Simulation summary

Crystal  Space group  System  Theory  Formation energy [eV]
Hf$_{2}$Pd$_{9}$Bi  P4/mmm  neutral Pd vacancy (site 4 of 4), 24-atom supercell, elemental reference states  r2SCAN meta-GGA  1.51